First-principles data

Calculations on a Cd-for-Au substitution (Cd_Au) in AuCu (No. 51) (1 of 16 replaced) with SG4 (remark: doubtful: it includes the strain energy of another functional's geometry) yield a substitution energy of 0.05 eV.

Calculations on a Sn-for-In substitution (Sn_In) (site 4 of 4) in In6NP5 (No. 25) (1 of 12 replaced) with r2SCAN+rVV10 (remark: doubtful) yield a substitution energy of 0.87 eV.